iridium oxide (Pa-3) by PBEsol -> ΔEf -0.81 eV/atom [measured: IrO2 (P42/mnm): formation enthalpy -241.5 kJ/mol, or -0.8343 eV/atom (298 K)]